DFT results

Q: What does hybrid DFT (HSE06) give for NaY2GaSe4 (C2/m)?
A: The calculated direct band gap is 2.02 eV.

Task: estimate the DFT (PBEsol) result for Li4MoO5 (No. 15).
Answer: calculated direct band gap 3.01 eV

Q: What does hybrid DFT (HSE06) give for Rb2LiVO4 (No. 36)?
A: The calculated direct band gap is 5.68 eV.

Task: estimate the hybrid DFT (HSE06) result for Cs2LiRhI6 (No. 164).
Answer: calculated direct band gap 2.23 eV

Task: estimate the hybrid DFT (HSE06) result for dysprosium sesquisulfide (Dy2S3) (No. 62) (remark: 4f levels left out).
Answer: calculated direct band gap 1.51 eV
In the lab, it shows a band gap of 1.77 eV (orthorhombic).

Task: estimate the hybrid DFT (HSE06) result for Li12MgTa4O17 (No. 87).
Answer: calculated direct band gap 4.26 eV

Task: estimate the DFT (r2SCAN) result for CaAgAs (P4/nmm).
Answer: calculated direct band gap 0.16 eV

Q: What does hybrid DFT (HSE06) give for SnAs2O7 (R-3)?
A: The calculated direct band gap is 4.95 eV.

Q: What does DFT (r2SCAN) give for calcite-type indium(III) borate?
A: The calculated direct band gap is 4.04 eV.

Q: What does HSE06+D3 give for ZnScON (P3m1) (no spin)?
A: The calculated direct band gap is 3.38 eV and the density ρ is 5.02 g/cm3.

Task: estimate the r²SCAN+rVV10 result for potassium hexafluoroplatinate (K2PtF6) (No. 62).
Answer: calculated direct band gap 3.30 eV

Task: estimate the hybrid DFT (HSE06) result for InO(NO3) (Pcca).
Answer: calculated direct band gap 3.29 eV